compound & system & theory & length of the new Ge-F bond in the product [Å] \\
\hline
(110) surface of germanium with every outermost atom terminated by a single hydrogen atom & etch step (*Ge)(*GeH)2GeH + F2(g) → (*Ge)(*GeH)2GeF + HF(g) (F2 replacing H), supercell cross-section 1.36 nm² & r2SCAN+rVV10 & 1.78 \\